Calculated properties

| formula | case | functional | volume [Å³ per atom] |
|---|---|---|---|
| full-Heusler HfMnRh2 | no spin | DFT-r2SCAN | 15 |